formula; space group; system; method; result
hexagonal Mn3Fe3Ge2; P-6m2, #187; -; GGA-PBE; magnetic moment 1.28 μ_B/atom
tetragonal Cs2CdPbBr6; P4/mmm, #123; superlattice with 1/1 periodicity; r²SCAN; electron effective mass 0.32 m_e
cubic MgInNb6; Pm-3, #200; superlattice with 1/1 periodicity; WC; calculated VBM–CBM gap 0.00 eV
hexagonal NbCrAlC; P63mc, #186; -; GGA-PBEsol; calculated VBM–CBM gap 0.00 eV